TlPuCl5 (C2/c); r2SCAN+U; Pu–Cl nearest-neighbor distance 2.54 Å; Tl–Cl nearest-neighbor distance 3.21 Å
In2CrSe4 (Imma); r2SCAN+rVV10; Cr–Se nearest-neighbor distance 2.59 Å; In–Se nearest-neighbor distance 2.65 Å
Pb5SnS6 (C2/m); r2SCAN+rVV10; Sn–S nearest-neighbor distance 2.91 Å; Pb–S nearest-neighbor distance 2.95 Å
Tl2NiRh3F12 (R-3m); r2SCAN+U; Ni–F nearest-neighbor distance 1.99 Å; Rh–F nearest-neighbor distance 1.99 Å; Tl–F nearest-neighbor distance 2.87 Å
BaYSn (P4/nmm); r2SCAN; Y–Sn nearest-neighbor distance 3.22 Å; Ba–Sn nearest-neighbor distance 3.74 Å
Cs4UO2(CO3)3 (C2/c); r2SCAN; C–O nearest-neighbor distance 1.25 Å; U–O nearest-neighbor distance 1.82 Å; Cs–O nearest-neighbor distance 3.04 Å
EuAu2Cl8 (I422); r2SCAN+rVV10; Au–Cl nearest-neighbor distance 2.33 Å; Eu–Cl nearest-neighbor distance 2.91 Å
BaZnOTe (P6_3mc); r2SCAN+rVV10; Zn–O nearest-neighbor distance 1.89 Å; Ba–O nearest-neighbor distance 2.56 Å; Zn–Te nearest-neighbor distance 2.68 Å
CuCr(PO4)2 (P2_1/m); r2SCAN+U; P–O nearest-neighbor distance 1.51 Å; Cu–O nearest-neighbor distance 1.89 Å; Cr–O nearest-neighbor distance 1.91 Å
K4As2O5 (Cm); r2SCAN; As–O nearest-neighbor distance 1.73 Å; K–O nearest-neighbor distance 2.59 Å
Y2Sc3Pd2 (C2/m); r2SCAN; Sc–Pd nearest-neighbor distance 2.74 Å; Y–Pd nearest-neighbor distance 2.98 Å
CuCrTiS4 (Cm); r2SCAN; Ti–S nearest-neighbor distance 2.37 Å; Cr–S nearest-neighbor distance 2.40 Å; Cu–S nearest-neighbor distance 2.41 Å
Sr2SnS3 (Immm); r2SCAN+rVV10; Sn–S nearest-neighbor distance 2.97 Å; Sr–S nearest-neighbor distance 2.97 Å
Ni12Cu3Zn (P4/mmm); r2SCAN; Ni–Cu nearest-neighbor distance 2.47 Å; first-neighbor distance r(Ni–Ni) 2.47 Å; Ni–Zn nearest-neighbor distance 2.48 Å
C10H10BCl2F4Mo (Pmmn); r2SCAN+rVV10; C–H nearest-neighbor distance 1.08 Å; B–F nearest-neighbor distance 1.40 Å; Mo–C nearest-neighbor distance 2.32 Å; Mo–Cl nearest-neighbor distance 2.40 Å
RbLiNpBr6 (P-31c); r2SCAN+U; Li–Br nearest-neighbor distance 2.77 Å; Np–Br nearest-neighbor distance 2.78 Å; Rb–Br nearest-neighbor distance 3.45 Å